AMSET without the carriers' screening of phonons (r2SCAN's bands fitted to HSE06's, with spin-orbit coupling) predicts that NaSrHgBi [P4/nmm] has a relative contribution of polar optical phonons to hole scattering in the pure crystal at 300 K of 89 %, a best-to-worst-axis S²σ ratio at 300 K from AMSET, at the hole concentration that maximises the best-axis S²σ of 1.6, an AMSET best-axis power factor S²σ at optimal hole doping at 300 K of 120.5 μW/(cm K²), a hole conductivity σ_p from AMSET (10¹⁹ holes/cm³, 300 K) of 206 S/cm and a hole mobility at p = 10¹⁹ cm⁻³ and 300 K (AMSET) of 129 cm²/Vs.

r²SCAN gives r-BN [R3m] (temperature: 300, carriers: holes, doping: 19) a relative contribution of polar optical phonons to hole scattering in the pure crystal at 300 K of 5 %, a hole POP scattering rate at 300 K (undoped crystal) of 1.8 per ps, a deformation potential constant for holes of 2.5 eV, a high-frequency dielectric constant used as input to AMSET of 3.7 and an AMSET input static dielectric constant ε_0 of 5.0.

AMSET without the carriers' screening of phonons (r2SCAN's bands fitted to HSE06's, with spin-orbit coupling) predicts that Te₈S [C2] (temperature: 300, bands: hse06, carriers: holes, doping: 19) has a relative contribution of polar optical phonons to hole scattering in the pure crystal at 300 K of 67 %, a hole POP scattering rate at 300 K (undoped crystal) of 15.5 per ps and a S (AMSET, p = 10¹⁹ cm⁻³, T = 300 K) of 199 μV K⁻¹.

AMSET without the carriers' screening of phonons (r2SCAN's bands fitted to HSE06's, with spin-orbit coupling) predicts that ordered CdTe₀.₈₇₅Se₀.₁₂₅ [F4̄3m] has a relative contribution of polar optical phonons to hole scattering in the pure crystal at 300 K of 94 %, a best-to-worst-axis S²σ ratio at 300 K from AMSET, at the hole concentration that maximises the best-axis S²σ of 1.0, an AMSET best-axis power factor S²σ at optimal hole doping at 300 K of 6.5 μW/(cm K²), a hole conductivity σ_p from AMSET (10¹⁹ holes/cm³, 300 K) of 57 S/cm and a hole mobility at p = 10¹⁹ cm⁻³ and 300 K (AMSET) of 36 cm²/Vs.

AMSET without the carriers' screening of phonons (r2SCAN's bands fitted to HSE06's, with spin-orbit coupling) predicts that rhombohedral dibismuth tritelluride [R3̄m] (temperature: 300, bands: hse06, carriers: holes, doping: 19) has a relative contribution of polar optical phonons to hole scattering in the pure crystal at 300 K of 87 %, a hole POP scattering rate at 300 K (undoped crystal) of 42.3 per ps, a hole conductivity σ_p from AMSET (10¹⁹ holes/cm³, 300 K) of 286 S/cm and a S (AMSET, p = 10¹⁹ cm⁻³, T = 300 K) of 216 μV K⁻¹.

AMSET without the carriers' screening of phonons (r2SCAN's bands fitted to HSE06's, with spin-orbit coupling) gives stannite Cu₂HgSiTe₄ [I4̄2m] a relative contribution of polar optical phonons to hole scattering in the pure crystal at 300 K of 94 %, a best-to-worst-axis S²σ ratio at 300 K from AMSET, at the hole concentration that maximises the best-axis S²σ of 1.0, an AMSET best-axis power factor S²σ at optimal hole doping at 300 K of 15.0 μW/(cm K²), a hole conductivity σ_p from AMSET (10¹⁹ holes/cm³, 300 K) of 185 S/cm and a hole mobility at p = 10¹⁹ cm⁻³ and 300 K (AMSET) of 115 cm²/Vs.

AMSET without the carriers' screening of phonons (r2SCAN's bands fitted to HSE06's, with spin-orbit coupling) predicts that diarsenic tritelluride [P2₁/c] (temperature: 300, bands: hse06, carriers: holes, doping: 19) has a relative contribution of polar optical phonons to hole scattering in the pure crystal at 300 K of 76 %, a hole POP scattering rate at 300 K (undoped crystal) of 27.0 per ps, a hole conductivity σ_p from AMSET (10¹⁹ holes/cm³, 300 K) of 120 S/cm and a S (AMSET, p = 10¹⁹ cm⁻³, T = 300 K) of 343 μV K⁻¹.

AMSET without the carriers' screening of phonons (r2SCAN's bands fitted to HSE06's, with spin-orbit coupling) gives Sc₂Au₃Sb₃ [Imm2] (temperature: 300, bands: hse06, carriers: holes, doping: 19) a relative contribution of polar optical phonons to hole scattering in the pure crystal at 300 K of 76 %, a hole POP scattering rate at 300 K (undoped crystal) of 1.4 per ps, a hole conductivity σ_p from AMSET (10¹⁹ holes/cm³, 300 K) of 1202 S/cm and a S (AMSET, p = 10¹⁹ cm⁻³, T = 300 K) of 160 μV K⁻¹.

AMSET (r2SCAN's bands fitted to HSE06's, with spin-orbit coupling) predicts that ZrPtSi [F-43m] (temperature: 300, bands: hse06, carriers: holes, doping: 19) has a relative contribution of polar optical phonons to hole scattering in the pure crystal at 300 K of 79 %, a hole POP scattering rate at 300 K (undoped crystal) of 19.6 per ps, a hole conductivity σ_p from AMSET (10¹⁹ holes/cm³, 300 K) of 129 S/cm and a S (AMSET, p = 10¹⁹ cm⁻³, T = 300 K) of 343 μV K⁻¹.